{"formula": "IGZO", "sg": "R3m, #160", "case": "fluorine incorporated on the oxygen sublattice, ordered configuration, Ga1Zn3-coordinated O site, defect charge +1, 1×10²⁰ defects per cm³, scattering by free carriers not included", "xc": "r2SCAN + T-matrix and Boltzmann transport", "remark": "this method missed its lab check on dopants that give free carriers; the defect's scattering is probably a little low; the real, disordered material conducts heat much less well", "phonon thermal conductivity normal to the c-axis at room temperature [W/(m K)]": 23.7, "lattice contribution to the thermal conductivity in the c direction at room temperature [W/(m K)]": 17.2}
{"formula": "Al/Co-terminated CoAl(110) with one Al atom 2.1 Å below the surface replaced by Mo", "xc": "RPBE on rescaled rev-vdW-DF2 geometries", "remark": "the same calculation in rev-vdW-DF2 missed its lab check on pure metals", "formation energy of substitutional Mo on the Al site (referenced to the elemental solids) [eV]": 1.08, "E_segr from a like site at 4.1 Å depth to this site (negative if exothermic) [eV]": -0.55}
{"formula": "amorphous indium gallium zinc oxide with an atomic ratio of In:Ga:Zn = 5:1:3", "case": "O atom (bonded to 4 In; 3.65 Å from the defect) at an O vacancy (charge +2; the missing O was bonded to 4 In; nearest metals In at 2.2 Å, In at 2.4 Å, In at 2.4 Å, In at 2.4 Å and Zn at 3.6 Å)", "xc": "r²SCAN", "remark": "not checked against measurements; a learned potential made the glass; without the cell's charged background, about 0.2 eV higher per unit of positive charge; with the core hole its sign may differ", "initial-state oxygen 1s core-electron binding energy minus its mean value in the film without defects [eV]": 0.05, "initial-state oxygen 1s core-electron binding energy minus that of the same atom without the defect [eV]": -0.03}
{"formula": "m-hafnium(IV) oxide", "case": "magnesium incorporated on the hafnium sublattice, charge -2, C1 symmetry, atom: the defect's Mg, with 7 O as neighbours", "xc": "RPBE at r2SCAN's lattice", "ωE (stiffest axis, all other atoms clamped) [1/cm]": 319}
{"formula": "clean Ru(0001) surface", "case": "reaction [C2H3O2]* + Ru(cymene)(chd) → [C2H3O2]Ru(cymene)* + chd (Ru(cymene)(chd) = (1,3-cyclohexadiene)(p-cymene)ruthenium) at a full inhibitor layer of acetic acid (bound by AcOH → C2H3O2* + ½ H2; 7.6 per nm²), 1.57 nm² supercell", "xc": "r2SCAN+rVV10", "remark": "not checked against measurements; a spectator ligand has slipped on or left its metal", "ΔE_rxn (separated reactants → separated products) [eV]": 2.96}
{"formula": "α-cristobalite SiO2(101) with 4.9 single silanols per nm²", "case": "etch step (*O)2TiF2 + HF(g) → (*O)TiF3 + *OH (HF breaking the Ti-O back bond; once the site has reacted with 1 HF; Ti in place of the reacting Si atom; the site also has a dative bond to *OH), 1.63 nm² cell", "xc": "HSE06-D3(BJ)//r2SCAN+rVV10", "calculated band gap of the thin slab before the reaction step, including surface states [eV]": 6.01, "slab valence band maximum (VBM) including surface states, relative to vacuum, before reaction [eV]": -9.24, "slab conduction band minimum (CBM) including surface states, relative to vacuum, before reaction [eV]": -3.23, "calculated post-reaction thin-slab bandgap (products adsorbed, surface states included) [eV]": 5.18}
{"formula": "the reaction 3 Al3Ti(s) + Ti(N(CH3)2)2Cl2(g) → 2 AlN(s) + 4 TiC(s) + 19/3 Al(s) + 1/3 [AlCl3]2(g) + 6 H2(g)", "xc": "optB88-vdW//rev-vdW-DF2", "remark": "this method missed its lab check, putting depositions too far uphill", "reaction energy without zero-point or thermal corrections [eV]": -6.25, "reaction free energy ΔG(T = 200 °C, pi = 1 bar for each gas) [eV]": -10.23, "reaction free energy ΔG(T = 300 °C, pi = 1 bar for each gas) [eV]": -10.77, "reaction free energy ΔG(T = 400 °C, pi = 1 bar for each gas) [eV]": -11.33}
{"formula": "single gas-phase pair of neutral Nb and Ag atoms", "case": "b = 0 trajectory on the lowest electronic state found, as a function of relative translational energy", "xc": "scalar-relativistic LDA", "remark": "not checked against measurements", "distance of closest approach r0 at E = 1 eV [Å]": 1.933, "distance of closest approach r0 at E = 3 eV [Å]": 1.832, "distance of closest approach r0 at E = 10 eV [Å]": 1.640, "distance of closest approach r0 at E = 30 eV [Å]": 1.415, "distance of closest approach r0 at E = 100 eV [Å]": 1.149, "distance of closest approach r0 at E = 300 eV [Å]": 0.917}
{"formula": "Cl-decorated Σ3 (111)[1-10] STGB of BCC Mo", "case": "substitutional at Mo site, 2.91 solute atoms/nm²", "xc": "PBEsol + Landauer transport", "remark": "the same calculation in r2SCAN missed its lab check on pure metals' clean boundaries; the solute changed the boundary's structure; may not be converged", "change in specific resistance relative to the clean grain boundary [fΩ m²]": 0.17, "areal resistance [fΩ m²]": 0.942, "average electron reflection coefficient [%]": 54.1, "areal Landauer conductance [×10¹⁵ S/m²]": 0.5742}
{"formula": "clean mixed-dimer InP(001)-(2×4) surface", "case": "reaction P2(g) → P2* (adsorption of a growth species), 2.77 nm² surface cell", "xc": "HSE06-D3(BJ)//r2SCAN+rVV10", "remark": "not checked against measurements; a bond of the slab itself opens", "energy of adsorption (negative when energetically favourable) [eV]": -2.84}
{"formula": "interstitial N at the coincidence interface of B20 CoSi(001) with TiN(001)", "case": "solute coverage 1 atom per 0.77 nm², 4:9 coincidence cell, 0° rotation, TiN strained -2.4% and -2.4%", "xc": "r²SCAN", "remark": "not checked against measurements; an idealized interface, with no sites tried inside the TiN; the host has moments that may be an artifact; the interface was relaxed in a higher electronic state", "segregation energy at the most stable site, relative to an interstitial site in bulk CoSi (negative = favourable) [eV]": -3.18}
{"formula": "O at an interstitial site in amorphous In-Ga-Zn oxide (In:Ga:Zn = 1:2:1 at. ratio)", "case": "site relaxing to a peroxide at q = 0, first O: d(O–Ga) = 1.91, 2.11 Å, second O: d(O–Ga) = 1.95 Å, d(O–Zn) = 2.03 Å", "xc": "HSE", "remark": "a learned potential made the glass; not checked against measurements, and a related check on crystals missed; a single hole may be bound too weakly; one site in one model; includes a lasting rearrangement of the glass", "(0/-1) level's depth below the conduction band minimum [eV]": 0.36, "(-1/-2) level's depth below the conduction band minimum [eV]": 1.47, "(0/-1) level relative to the valence band maximum [eV]": 2.31, "(-1/-2) level relative to the valence band maximum [eV]": 1.21}
{"formula": "gas-phase dissociative ionization e⁻ + TeH(OMe) → Te(OMe) + H⁺ + 2 e⁻", "xc": "B2GP-PLYP-D3(BJ)//ωB97X-D3(BJ)", "remark": "not checked against measurements", "thermochemical threshold at 0 K [eV]": 16.09}
{"formula": "zinc-blende Ge0.5Si0.5", "case": "nickel interstitial defect", "xc": "r²SCAN", "net atomic charge of Ni from Bader analysis, defect charge state 0 [e]": -0.19}
{"formula": "gas-phase dissociative ionization e⁻ + GaH3(NHMe2) → GaH3 + HNMe2⁺ + 2 e⁻", "xc": "r2SCAN-D4//ωB97X-D3(BJ)", "remark": "not checked against measurements", "thermochemical threshold at 0 K [eV]": 9.05}
{"formula": "clean Si(100)-p(2×2) surface with asymmetric dimers", "case": "surface Si atom (bonded to H and 3 Si, and to Al of the adsorbate; 0.4 Å below the adsorbate-free surface's top heavy atom) beside intact adsorbed AlHMe2, θ = 0.85 nm⁻²", "xc": "HSE06 ΔSCF on r2SCAN+rVV10 geometries", "remark": "its lab check passed, but had no case like this; at best metastable, as a reacted form is lower", "Si 2p3/2 BE (vs. E_vac of the adsorbate-free surface, one-point calibration to experiment) [eV]": 105.26, "XPS chemical shift of Si 2p3/2 from the substrate component [eV]": 0.96}